Simulation summary

Task: estimate the DFT-LDA result for C16H8S3 (P212121).
Answer: formation energy per atom 0.05 eV per atom

Q: What does mBJ give for GeSi2O6 (C222) (+1.6% biaxial strain in the (001) plane, other dimensions held)?
A: The CBM effective mass is 0.64 m_0.

Q: What does GAM give for CaVO2H (P4/mmm) (remark: doubtful: it includes the strain energy of another functional's geometry)?
A: The formation energy per atom is -1.58 eV per atom.

Q: What does SCAN give for Pb4CdSeTe4 (I4/mmm)?
A: The formation energy per atom is -0.39 eV per atom.

Task: estimate the DD-r2SCANH result for Mg2AsN3 (Cmc21) (+3.38% shear strain between [100] and [001]).
Answer: calculated Eg 4.92 eV

Q: What does r2SCAN meta-GGA give for RbCoBiCl6 (P312) (no spin) (remark: doubtful: the cells may be in different spin or electronic states, so their differences needn't come from the stated change)?
A: The calculated Eg is 0.00 eV.

Task: estimate the MS2 result for CdZn4Se5 (cadmium zinc selenide) (I-4m2).
Answer: hole conductivity effective mass (directional harmonic mean) 0.269 m_0

Task: estimate the GFN1-xTB (tight binding) result for 1T-NbS2 (+2.4% uniaxial strain along [1-100]).
Answer: DOS near EF (about ±0.2 eV) 1.143 states/eV per atom, Fermi velocity averaged over the Fermi surface 2.007 10⁵ m/s, strain-induced change in total energy 2.516 meV atom⁻¹ and applied uniaxial stress (σ > 0 for tension) 1.958 GPa